DFT results

When the (101) surface of CuScOSe (P4/nmm) (ending in Sc over CuO, from the bulk band edges) is calculated with HSE, the ionization potential is 4.24 eV.